the reaction of H3PO4 in water that breaks the Si-O bond of SiH(CH3)2-OSiH3 (cluster model of a silylated oxide or low-k film) (reactants plus 3 explicit H2O, etchant conc. 1 M, direct non-adduct route) was studied in ωB97M-V/C-PCM//B3LYP-D4 (remark: this method missed its lab check), where its largest free energy barrier at 25 °C measured from the reactants or any preceding minimum equals 94.7 kJ mol⁻¹ and its log10(k_Eyring/s⁻¹) per bond at 25 °C with 1 mol/L etchant equals -3.8.
Within r²SCAN molecular dynamics, one impact of a neutral 15 eV Ar atom on chlorinated m-HfO2(-111) with 2.3 terminal Cl and 6.9 bridging Cl per nm² (incident along the normal, aimed at a point 0.1 Å from the highest Hf atom, on a line that passes 0.10 Å from Hf at the top and 1.27 Å from O 1.5 Å below the top, slab at 0 K, depths below the host's highest atom, negative above it) (remark: one trajectory, not a mean) is found to have a projectile kinetic energy at 1.3 fs of 15.03 eV, a projectile kinetic energy at 8.9 fs of 14.97 eV, a projectile kinetic energy at 16.6 fs of 14.44 eV, a projectile kinetic energy at 24.3 fs of 12.53 eV, a projectile kinetic energy at 34.3 fs of 7.91 eV and a projectile kinetic energy at 44.2 fs of 0.81 eV.